Simulation summary

Crystal & Symmetry & System & Method & Remark & Result \\
\hline
marcasite-type RuN$_{2}$ & - & +1.5% axial strain in the [001] direction & SCAN & doubtful: the average over energy may be far from the value at the Fermi level itself, and can even change the other way & D(E) averaged from about 0.2 eV below to about 0.2 eV above E$_{F}$ 0.358 states/eV per atom \\
K2CdSnS4 & I-4 & - & optB88-vdW & without LO-TO splitting & maximum zone-center phonon frequency (no LO-TO splitting) 324 cm^-1 \\
ZnNb$_{2}$B$_{6}$ & P6/mmm, no. 191 & - & HSEsol & - & C$_{33}$ 488.6 GPa; C$_{44}$ 182.5 GPa; Poisson's ratio ν$_{H}$ in the Hill approximation 0.202; speed of sound (longitudinal, polycrystalline) 9.166 km s⁻¹; transverse sound velocity v$_{t}$ of the polycrystalline aggregate 5.604 km s⁻¹; Debye temperature (elastic) 888.2 K \\
Mg2BeBN3 & P63/mmc & - & PBEsol & - & volume per atom 10.8 Å^3/atom \\
Al$_{5}$Ga$_{3}$O$_{12}$ & P1, no. 1 & - & SCAN+rVV10 & - & mixing enthalpy with respect to Pbcn Ga$_{2}$O$_{3}$ and Pbcn Al$_{2}$O$_{3}$ 2.194 meV/atom \\
TiMo$_{2}$Al$_{9}$ & Fmmm, no. 69 & - & PBEsol & - & lowest zone-centre optic mode frequency (negative when imaginary) 75.51 cm^-1 \\
Cu$_{3}$Al & R-3m, no. 166 & - & PBEsol & doubtful & D(E) averaged from about 0.2 eV below to about 0.2 eV above E$_{F}$ 0.290 states/eV per atom; Fermi-surface average of v$_{F}$ 7.558 10⁵ m/s \\
Cs$_{2}$RbBr$_{3}$ & P-3m1, no. 164 & - & HSE06+BSE & - & lowest direct exciton binding energy 0.906 eV; E$_{X}$ (lowest bright state) 4.503 eV; n(589 nm) with excitonic effects 1.777 \\
TiPtZn & Cmcm, no. 63 & - & PBEsol & - & bulk modulus B 175 GPa \\
In4Al2As3Sb3 & P3m1 & on the lattice of In4Ga2As3Sb3 & PET-MAD-S 1.6 (machine-learned potential) & - & lowest zone-centre optic mode frequency (negative when imaginary) 26.26 cm^-1 \\
SrCaHf2N4 & P4mm & -0.8% biaxial strain in the (001) plane & LC-ωPBE & - & calculated lowest direct bandgap 7.817 eV \\
V4Pd & I4/mmm & - & PET-MAD-S 1.6 (machine-learned potential) & - & lowest zone-centre optic mode frequency (negative when imaginary) 118.7 cm^-1 \\
CuSbSe & Pmn2$_{1}$, no. 31 & - & PBEsol & - & volume per atom 20.6 Å^3/atom \\
HfTiTaN3 & I4mm & - & WC & doubtful: it includes the strain energy of another functional's geometry & ΔE$_{f}$ -1.60 eV atom⁻¹ \\
BaZrN$_{2}$ & P4/nmm, no. 129 & - & PBEsol & without LO-TO splitting & maximum zone-center phonon frequency (no LO-TO splitting) 705 cm^-1 \\
Sn$_{3}$Ge$_{2}$Pb & I-4m2, no. 119 & - & HISS & - & D(E) averaged from about 0.2 eV below to about 0.2 eV above E$_{F}$ 0.018 states/eV per atom \\
SrHgSi & P6$_{3}$/mmc, no. 194 & +2.4% axial strain in the [0001] direction & SOGGA & - & strain energy 2.033 meV/atom \\
Mg$_{2}$CaBN$_{3}$ & P6$_{3}$/mmc, no. 194 & -1.5% (0001) biaxial strain & SOGGA & without LO-TO splitting & maximum zone-center phonon frequency (no LO-TO splitting) 1727 cm^-1 \\
YAgAs & P-6m2, no. 187 & - & PBEsol & - & C$_{13}$ 43.68 GPa; C$_{33}$ 126.0 GPa; C$_{44}$ 47.00 GPa; unscreened plasma energy averaged over polarisation directions 4.000 eV; intraband plasma energy for polarisation parallel to the basal plane 4.044 eV; Drude ħω_p (c-axis component) 3.911 eV \\
LaSi$_{2}$NbO$_{8}$ & I-4, no. 82 & - & PBEsol & without LO-TO splitting & maximum zone-center phonon frequency (no LO-TO splitting) 829 cm^-1 \\
Ba4SSe3 & P4/mmm & - & LDA & - & directional harmonic mean hole mass ⟨1/m$_{h}$*⟩⁻¹ 0.467 m_0 \\
RhCu & R-3m, no. 166 & - & PBEsol & - & volume per atom 12.6 Å^3/atom \\
CsK$_{2}$Br$_{3}$ & Immm, no. 71 & at a pressure of 2 GPa & revM06 & - & calculated band gap E$_{g}$ 7.01 eV \\
ZrRuCl$_{6}$ & P31m, no. 157 & - & HSE06 & - & calculated band gap E$_{g}$ 3.04 eV \\
ZnLi2GeS4 & I-42m & at the lattice parameters of Li2ZnGeSe4 & PBEsol & without LO-TO splitting & maximum zone-center phonon frequency (no LO-TO splitting) 341 cm^-1 \\
Pb$_{2}$GeSi$_{9}$ & P3m1, no. 156 & - & r²SCAN & - & D$_{calc}$ 4.439 g/cm³; mean distance to the closest neighbouring atom 2.417 Å; lattice constant a 3.986 Å; c-axis length 20.11 Å; average of the 4 shortest interatomic distances from the Pb site 2.612 Å \\
V$_{2}$SiGe & P2$_{1}$, no. 4 & - & PET-OMAD-S (machine-learned potential) & - & bulk modulus B 171 GPa \\
MgSc$_{2}$Rh & P4mm, no. 99 & at a pressure of 6 GPa & optB86b-vdW & doubtful & volume per atom 18.4 Å^3/atom \\
MoSn$_{2}$Se$_{6}$ & C2/m, no. 12 & - & r²SCAN & - & D(E) averaged from about 0.2 eV below to about 0.2 eV above E$_{F}$ 0.276 states/eV per atom; spin polarization near the Fermi level 64.64 %; maximum site-projected spin moment 1.684 Bohr magnetons \\
MgSc$_{2}$GeO$_{6}$ & R3, no. 146 & - & SevenNet-0 (machine-learned potential) & - & volume per atom 11.0 Å^3/atom \\
BaZnSi$_{3}$ & I-4m2, no. 119 & - & PET-MAD-S 1.6 (machine-learned potential) & - & volume per atom 20.3 Å^3/atom \\
Si$_{6}$GeCSn$_{4}$ & C2, no. 5 & +1.2% (001) biaxial strain & PBEsol & - & calculated band gap E$_{g}$ 0.00 eV \\